K2MnCr2S6 (space group No. 12) (temperature: 300, mass of: K, mass: 300.0) was studied in Boltzmann equation in r2SCAN, with K's mass set to 300, where its mean relative phonon linewidth at room temperature (BTE, r2SCAN, one element's mass changed) equals 1.34 %, its relative coherence contribution to the lattice thermal conductivity at room temperature (BTE, r2SCAN, one element's mass changed) equals 4.12 %, its Γ_4ph/Γ_total of heat-carrying phonons at room temperature (r2SCAN, BTE, mass of one element changed) equals 9.5 % and its mean free path Λ50 at which the normalized cumulative κ_lat reaches 0.5 (r²SCAN BTE, one element's mass modified, T = 300 K) equals 17.1 nm.
Within r2SCAN+D3, Sc2TeS2 (space group No. 164) is found to have a Debye average elastic wave velocity (vm) of 2.70 km/s, a maximum sound velocity over all directions of 5.86 km/s, a lowest elastic wave velocity along any direction of 1.68 km/s, a Zac (polycrystalline) of 21.3 MRayl and an amorphous limit of the lattice thermal conductivity at room temperature from the Cahill model of 0.65 W/m·K.
Zr8C5 (space group R-3m) was studied in DFT (r2SCAN), where its λ⟨ω²⟩ (r2SCAN, with any SOC correction) equals 351 meV² and its Allen–Dynes logarithmic average frequency equals 30.1 meV.
Within DFT (r2SCAN), Rb2GeTeO6 (space group R3) is found to have an average volume per atom of 15.5 Å³ per atom.